Calculated properties

HISS run on β-Si3N4 [P63/m], Ag on Si's site, net spin 1 μB at charge -2 and 0 μB at charge -3 finished: offset ΔQ of the potential energy curve minima for charge states -2 and -3 = 1.34 amu^½ Å, largest shift in atomic position between the relaxed -2 and -3 charge states = 0.11 Å